Pb3ZnSTe2Se in Pm by r2SCAN meta-GGA -> excess enthalpy over a mechanical mixture of Amm2 Pb3ZnSTe3 and Amm2 Pb3ZnSSe3 11.46 meV atom⁻¹